First-principles data

crystal & system & functional & remark & result \\
\hline
interphase-boundary diffusion of N along coincidence-matched Ir(111)/O-terminated α-quartz SiO2(0001) & 13:4 lattice match, 13.9° rotation, strains of -0.4% and -0.4% in SiO2 & GGA-PBEsol & the same calculation in r2SCAN missed its lab check; an idealized interface & energy difference between substitutional N and the most stable state of N there 1.10 eV \\
N diffusion in bulk Mo & - & GGA-PBEsol & the same calculation in r2SCAN missed its lab check & energy difference between substitutional N and the most stable state of N there 0.96 eV; relative energy of interstitial N, referenced to the most stable N state there 0.00 eV \\